BaSr2Zn3O6 (C2, monoclinic) by DFT-LDA -> me* 0.37 m_e
HfZr2TiO8 (C222), -3% biaxial strain in the (001) plane by GGA-PBEsol -> me* 0.76 m_e
SrSnS2 (P21/c, monoclinic) by GGA-PBEsol (remark: doubtful) -> me* 0.23 m_e
CsSr2AsI2 (P-6m2, hexagonal) by GGA-PBEsol -> me* 0.26 m_e
LuGaYN3 (Imm2, orthorhombic) by r²SCAN+rVV10 -> me* 0.36 m_e
TiO2 (P3121), -0.5% uniaxial strain along [11-20] by PBE+U -> me* 1.44 m_e; vs expt.: unstrained TiO2 (anatase, I41/amd): electron mass 1 m_e (smallest effective mass, slightly oxygen-deficient)
tellurium(IV) fluoride (TeF4) (P212121, orthorhombic), +3% shear strain between [001] and [010] by PBE+D3(BJ) -> me* 1.26 m_e
Rb2NaYF6 (Fm-3m, cubic), on the lattice of Cs2NaYF6 by r²SCAN -> me* 0.52 m_e
SnGe3O8 (Immm, orthorhombic), -2.4% uniaxial strain along [010] by PBE+D3 -> me* 0.20 m_e
CaMgTe4 (P21/c) by GGA-PBEsol (remark: doubtful) -> me* 0.86 m_e
HfO2 (Pca21), at 2.5 GPa by r²SCAN -> me* 1.83 m_e
Sc2Se2Te, ultrathin sheet by DFT-LDA -> me* 0.64 m_e
ZrSnO4 (Cmmm, orthorhombic) by WC -> me* 0.36 m_e
TaNbO5 (Pmn21, orthorhombic), -3% biaxial strain in the (001) plane by DFT-LDA -> me* 0.43 m_e
MgSiO3 (C2/m) by r²SCAN+D3(BJ)-ATM -> me* 0.44 m_e
CdHg2Zn2S5 (Imm2, orthorhombic) by revTPSS -> me* 0.10 m_e
germanium(II) sulfide (GeS), ultrathin sheet, -1.2% biaxial strain in its plane by revPBE (remark: doubtful) -> me* 0.46 m_e
NiWO4 (P2/c), +0.75% uniaxial strain along [001] by GGA-PBEsol -> me* 0.85 m_e
Li2TaNbS6 (R3, rhombohedral) by GGA-PBEsol -> me* 0.84 m_e
Y2InN3 (Immm, orthorhombic) by GGA-PBEsol -> me* 0.37 m_e
In8TeSSe6 (R3m), -1% biaxial strain in the (0001) plane by r²SCAN+D3(BJ) -> me* 0.13 m_e
Ba2ZrPbO6 (P4/mmm, tetragonal) by GGA-PBEsol -> me* 0.20 m_e
Mo2S3Se (P3m1, trigonal) by GGA-PBEsol -> me* 0.56 m_e
bismuth trisulfide (Bi2S3), ultrathin sheet, +1% biaxial strain in its plane by PBEsol+D3(BJ) -> me* 0.30 m_e